Calculated properties

Crystal, Symmetry, Case, Theory, Remark, Result
HfMoS₃Te, "P3m1, trigonal", -, r2SCAN+rVV10, -, DOS near E_F (about ±0.2 eV) 0.184 states/eV per atom
VMnIrNi, Pmmm, +1% uniaxial strain along [100], r2SCAN, doubtful, DOS near E_F (about ±0.2 eV) 0.773 states/eV per atom; average Fermi velocity 3.228 10⁵ m/s; spin polarization around the Fermi energy -41.03 %; largest local spin magnetic moment μ_spin 3.427 μ_B; strain energy per atom 0.631 meV per atom; σ_uniaxial (tensile > 0) 1.547 GPa
InBNAs, R3m, +4.5% shear strain between [1-100] and [0001], r2SCAN+D3(BJ), -, DOS near E_F (about ±0.2 eV) 0.027 states/eV per atom
Ti₂HfN₃, "Immm, orthorhombic", -, rev-vdW-DF2, -, DOS near E_F (about ±0.2 eV) 0.418 states/eV per atom
Au₄AgSn₃, "Pmm2, orthorhombic", "+2% uniaxial strain along [001], other dimensions held", r2SCAN, -, DOS near E_F (about ±0.2 eV) 0.375 states/eV per atom; strain energy per atom 2.527 meV per atom; σ_uniaxial (tensile > 0) 1.766 GPa
Sc₂Ti₄C₃, "C2/m, monoclinic", -, WC, -, DOS near E_F (about ±0.2 eV) 0.689 states/eV per atom
MgRuGa, Pmmm, -, SOGGA, -, DOS near E_F (about ±0.2 eV) 0.622 states/eV per atom; average Fermi velocity 4.277 10⁵ m/s; modulus of rigidity (Hill average) 53.83 GPa; Hill Young's modulus E_H 139.0 GPa; isotropically averaged Drude plasma energy 5.070 eV; ⟨ρλ⟩ (orientational average) 12.09 10⁻¹⁶ Ω m²
V₅Mo, "P3̄m1, trigonal", -, OFR2, -, DOS near E_F (about ±0.2 eV) 1.449 states/eV per atom
InGaPSb, "Pmn2₁, orthorhombic", on the lattice of InGaAsSb, PBEsol, -, DOS near E_F (about ±0.2 eV) 0.035 states/eV per atom
ScGa₃Al₂, "P3̄m1, trigonal", on the lattice of YGa3Al2, LDA+SOC, -, DOS near E_F (about ±0.2 eV) 0.243 states/eV per atom
ScNiAl2, Cmcm, -, HSE06, -, DOS near E_F (about ±0.2 eV) 0.332 states/eV per atom
IrGa₂, "Fm3̄m, cubic", -, PBEsol, -, DOS near E_F (about ±0.2 eV) 0.425 states/eV per atom; average Fermi velocity 8.730 10⁵ m/s; modulus of rigidity (Hill average) 28.10 GPa; Hill Young's modulus E_H 79.42 GPa; C11 179.7 GPa; C12 138.8 GPa